{"formula": "TiN", "sg": "Fm-3m, No. 225", "case": "point defect Hf_Ti", "xc": "optB86b-vdW on r2SCAN geometries", "remark": "not checked against measurements", "heat of solution of hafnium (references: bulk Hf and bulk Ti) [eV]": 0.39}
{"formula": "Ni2Si", "sg": "Pnma, No. 62", "case": "point defect Na_Ni, the lowest of the inequivalent sites", "xc": "PBEsol on r2SCAN geometries", "remark": "not checked against measurements", "heat of solution of sodium (references: bulk Na and bulk Ni) [eV]": 2.89}
{"formula": "NbAl3", "sg": "I4/mmm, No. 139", "case": "point defect Pt_Al, the lowest of the inequivalent sites, rich limits set by the pure elements or spontaneous vacancies, ignoring other compounds", "xc": "RPBE on r2SCAN geometries", "remark": "not checked against measurements", "Pt impurity formation energy in the Nb-rich limit, referenced to bulk Pt [eV]": -1.25, "Pt impurity formation energy in the Al-rich limit, referenced to bulk Pt [eV]": -0.70}
{"formula": "Mo3Si", "sg": "Pm-3n", "case": "N trapped at a vacancy of Si, N next to 4 Mo, one Mo atom moved from its own site to a site of Si, including the vacancy's formation, N taken from NH3 with release of H2, removed Si referred to the pure element", "xc": "PBEsol on rescaled r2SCAN geometries", "remark": "not checked against measurements", "solution energy without ZPE correction [eV]": 5.10, "E_sol incl. r2SCAN ZPE [eV]": 4.69}
{"formula": "RuAl", "sg": "Pm-3m", "case": "Re on Al's site, rich limits set by the pure elements or spontaneous vacancies, ignoring other compounds", "xc": "optB86b-vdW on r2SCAN geometries", "remark": "not checked against measurements", "Re impurity formation energy in the Ru-rich limit, referenced to bulk Re [eV]": -0.23, "Re impurity formation energy in the Al-rich limit, referenced to bulk Re [eV]": 1.02}
{"formula": "Ta2AlC", "sg": "P6_3/mmc, No. 194", "case": "point defect Ag_C", "xc": "PBEsol on r2SCAN geometries", "remark": "not checked against measurements", "solution energy of Ag relative to bulk Ag and diamond [eV]": 8.57}
{"formula": "RuSi", "sg": "Pm-3m", "case": "Os on Ru's site, rich limits set by the pure elements or spontaneous vacancies, ignoring other compounds", "xc": "r2SCAN meta-GGA", "remark": "not checked against measurements", "Os impurity formation energy in the Ru-rich limit, referenced to bulk Os [eV]": -0.42, "Os impurity formation energy in the Si-rich limit, referenced to bulk Os [eV]": -0.69}
{"formula": "WN", "sg": "Pm-3m", "case": "Pd on W's site, rich limits set by the pure elements or spontaneous vacancies, ignoring other compounds", "xc": "PBEsol on r2SCAN geometries", "remark": "not checked against measurements", "Pd impurity formation energy in the W-rich limit, referenced to bulk Pd [eV]": 3.32, "Pd impurity formation energy in the N-rich limit, referenced to bulk Pd [eV]": 2.23}
{"formula": "Ni3Si", "sg": "Pm-3m", "case": "Ge on Ni's site, rich limits set by the pure elements or spontaneous vacancies, ignoring other compounds", "xc": "r2SCAN meta-GGA", "remark": "not checked against measurements", "Ge impurity formation energy in the Ni-rich limit, referenced to bulk Ge [eV]": 0.72, "Ge impurity formation energy in the Si-rich limit, referenced to bulk Ge [eV]": 0.14}
{"formula": "NiSi2", "sg": "Fm-3m, No. 225", "case": "nitrogen trapped by the nickel vacancy, N next to 3 Si, including the vacancy's formation, N taken from NH3 with release of H2, removed Ni referred to the pure element", "xc": "PBEsol on rescaled r2SCAN geometries", "remark": "not checked against measurements", "solution energy without ZPE correction [eV]": 3.84, "E_sol incl. r2SCAN ZPE [eV]": 3.44}
{"formula": "Mo3Al", "sg": "Pm-3n", "case": "Cr on Mo's site, rich limits set by the pure elements or spontaneous vacancies, ignoring other compounds", "xc": "PBEsol on r2SCAN geometries", "remark": "not checked against measurements", "Cr impurity formation energy in the Mo-rich limit, referenced to bulk Cr [eV]": 0.47, "Cr impurity formation energy in the Al-rich limit, referenced to bulk Cr [eV]": 0.15}
{"formula": "NiSi", "sg": "Pnma, No. 62", "case": "point defect Sb_Si, rich limits set by the pure elements or spontaneous vacancies, ignoring other compounds", "xc": "r2SCAN meta-GGA", "remark": "not checked against measurements", "Sb impurity formation energy in the Ni-rich limit, referenced to bulk Sb [eV]": 0.75, "Sb impurity formation energy in the Si-rich limit, referenced to bulk Sb [eV]": 1.70}
{"formula": "IrSi", "sg": "Pnma, No. 62", "case": "point defect Li_Ir, rich limits set by the pure elements or spontaneous vacancies, ignoring other compounds", "xc": "RPBE on r2SCAN geometries", "remark": "not checked against measurements", "Li impurity formation energy in the Ir-rich limit, referenced to bulk Li [eV]": 0.42, "Li impurity formation energy in the Si-rich limit, referenced to bulk Li [eV]": -0.90}
{"formula": "InGaZnO4 in the amorphous state", "case": "one Kr atom, at one cell's lowest site, centred 1.2 Å from the nearest atom of the undisturbed glass, closest contact Kr to O 2.70 Å", "xc": "r2SCAN on r2SCAN+rVV10 geometries", "remark": "not checked against measurements; a learned potential made the glass; bonds of the glass change", "E_sol (vs. free gas, < 0 if bound) [eV]": 2.24}
{"formula": "Ta2N", "sg": "P-31m", "case": "Be on Ta's site, rich limits set by the pure elements or spontaneous vacancies, ignoring other compounds", "xc": "r2SCAN meta-GGA", "remark": "not checked against measurements", "Be impurity formation energy in the Ta-rich limit, referenced to bulk Be [eV]": 2.30, "Be impurity formation energy in the N-rich limit, referenced to bulk Be [eV]": 0.75}
{"formula": "Nb4N3", "sg": "I4/mmm, No. 139", "case": "point defect In_Nb, the lowest of the inequivalent sites, rich limits set by the pure elements or spontaneous vacancies, ignoring other compounds", "xc": "PBEsol on r2SCAN geometries", "remark": "not checked against measurements", "In impurity formation energy in the Nb-rich limit, referenced to bulk In [eV]": 3.71, "In impurity formation energy in the N-rich limit, referenced to bulk In [eV]": 1.67}